OH adsorbed on Mo(110) precovered with 10.7 CO per nm², 1.12 nm² cell by RPBE//rev-vdW-DF2 (remark: the same calculation in rev-vdW-DF2 missed its lab check on clean surfaces) → formation energy relative to H2O(g) and H2(g) -0.04 eV, adsorption energy relative to that on the clean surface (positive = destabilized) 0.84 eV
rutile GeO2 (P42/mnm) with Ce/(Ce+Ge) = 6.25% (2.2×10²¹ cm⁻³), periodic array of neutral dopants, at the undoped r2SCAN lattice, site symmetry mmm, no spin-orbit coupling by HSE06 on r2SCAN geometries (remark: not checked against measurements; another form is close in energy, and other methods may prefer it) → ratio of free-carrier concentration in the host bands to dopant concentration 0.00, calculated gap between occupied and unoccupied bands of the doped supercell at the sampled k-points 4.071 eV
β-Si3N4(0001) surface terminated with 6.0 NH2 and 6.0 NH per nm², band of the antisymmetric Si-N stretch of NH bonded to two Si (one mode per cell) at the reacting site before the step N-H* + HfCl4 → N-HfCl3* + HCl, 1.5 nm² cell by PBEsol (remark: not checked against measurements; less sure, as it couples to atoms that were held; rough, from few k-points) → infrared band strength per cell, summed over the two in-plane axes 370 km/mol
wurtzite AlN, vacancy–Hf defect pair (V(N)–Hf(Al)), charge 0, spin 1, about Cs symmetry, nucleus: Al with 3 N at 1.89 to 1.92 Å, 2.84 Å from the atom with the most spin by PBEsol on HSE06 geometries (remark: the isotropic part lacks core polarization) → isotropic ²⁷Al HFCC 81.2 MHz, ²⁷Al dipolar hyperfine coupling b (A∥ = a_iso + 2b) 7.51 MHz